tetragonal Ru12AlSi3 (space group No. 123)
functional: PBEsol
mean atomic volume: 13.2 Å3/atom

trigonal AuNi4Cu4In3 (space group No. 156), pressure: 3 GPa
functional: HISS
electronic density of states near the Fermi level (within about 0.4 eV): 0.289 states/eV per atom

monoclinic In2Ga3P5 (space group No. 8), +2.4% axial strain in the [010] direction
functional: HSE06
theoretical minimum vertical band gap: 1.926 eV
total energy per atom referenced to zero strain: 4.581 meV/atom
tension-positive uniaxial stress: 2.785 GPa
observed: Ga0.6In0.4P (alloy, F-43m): optical gap 1.85 eV (continuous film 3-3.5 nm thick on GaP(111), made by In ion implantation and annealing, optical absorption edge extrapolation)

tetragonal AuAlF5 (space group No. 85)
functional: rVV10
formation energy per atom: -2.35 eV/atom

Na6CrFeSi2C2O14 (space group Pm)
functional: HSE06
remark: not the ground state
total magnetic moment per atom: 0.31 μB per atom

HgInGa4Se8 (space group P-42m)
functional: CHGNet 0.3.0 (machine-learned potential)
mean atomic volume: 27.3 Å3/atom

Ba2PbWO6 (space group C2/m), on the lattice of Ba2CaWO6
functional: DD-RSH-CAM
theoretical minimum vertical band gap: 2.652 eV

AsSb (space group P63mc)
functional: LDA (VWN)
electronic density of states near the Fermi level (within about 0.2 eV): 0.369 states/eV per atom
Fermi velocity averaged over the Fermi surface: 4.010 10⁵ m/s

CsCl-type MnPd, biaxial ε_∥ = -1%, (111) plane
functional: r²SCAN
remark: not the ground state
electronic density of states near the Fermi level (within about 0.2 eV): 0.505 states/eV per atom
spin polarization ratio near the Fermi energy: -46.21 %
maximum local spin moment: 4.132 μ_B
total energy per atom referenced to zero strain: 2.499 meV/atom
mean in-plane stress σ_∥ (positive = tensile): -2.782 GPa
observed: unstrained MnPd (P4/mmm): ordered moment 4.4 μB (for Mn, neutron diffraction)

orthorhombic Au2Cu3 (space group No. 43)
functional: SOGGA
formation energy per atom: -0.01 eV/atom

tetragonal HfVO4 (space group No. 109), +0.5% axial strain in the [100] direction
functional: r²SCAN
mean atomic volume: 11.2 Å3/atom

Ag2HgSiSe3Te (space group Cm)
functional: HSE06
unit cell dimension a: 8.500 Å
lattice constant b: 8.372 Å
c: 7.420 Å
crystallographic density D_x: 6.143 g/cm3
⟨d_NN⟩: 2.462 Å
conventional unit cell angle β: 124.1 °